Simulation summary

intermetallic Co3PdPt2 (Amm2) by r2SCAN -> magnetic moment 1.2 μB/atom
PbZn4S3Se2 (R3m) by vdW-DF-cx -> volume per atom 24 Å^3/atom
intermetallic ZnIn5 (Cmmm) by PBEsol (remark: without LO-TO splitting) -> top zone-centre optical mode 120 cm^-1
gold thallium iodide (AuTlI4) (C2/m), at a pressure of 2 GPa by HSEsol -> calculated band gap 0.6 eV
intermetallic Nb2MnCu9 (P4/mmm) by r2SCAN (remark: not the ground state) -> magnetic moment 0.5 μB/atom
NiAs-type vanadium monosulfide by HSEsol -> calculated band gap 0.0 eV
silver chromium tantalum sulfide (Ag2Cr3TaS8) (R-3m), uud spin arrangement by WC -> magnetic moment 0.2 μB/atom
intermetallic Ni3AuSn3 (Cm) by optPBE-vdW (remark: doubtful: it includes the strain energy of another functional's geometry) -> enthalpy of formation -0.1 eV atom⁻¹
Cd2BiSbO6 (R-3) by MACE-MPA-0 (machine-learned potential) -> single-crystal elastic constant C44 50.05 GPa, Poisson's ratio (Hill) 0.305, polycrystalline P-wave velocity 4.924 km s⁻¹, transverse acoustic velocity vT in polycrystalline form 2.609 km s⁻¹, θD^el 358.9 K
MnP-type zirconium monotelluride, [010]–[001] shear strain: +3% by OFR2 -> DOS near EF (about ±0.2 eV) 0.410 states/eV per atom, energy difference ΔE with respect to the unstrained lattice 3.345 meV per atom, shearing stress (τ) 1.474 GPa
intermetallic Sr2IrPtGa4 (Amm2), under biaxial strain of -1.5% in the (001) plane by PBEsol -> DOS near EF (about ±0.2 eV) 0.474 states/eV per atom, energy difference ΔE with respect to the unstrained lattice 4.794 meV per atom, mean in-plane stress (negative in compression) -2.299 GPa
lanthanum indium oxide (La2InO2) (I4/mmm), under biaxial strain of +1.6% in the (001) plane by PBEsol (remark: doubtful: the average over energy may be far from the value at the Fermi level itself, and can even change the other way) -> DOS near EF (about ±0.2 eV) 0.955 states/eV per atom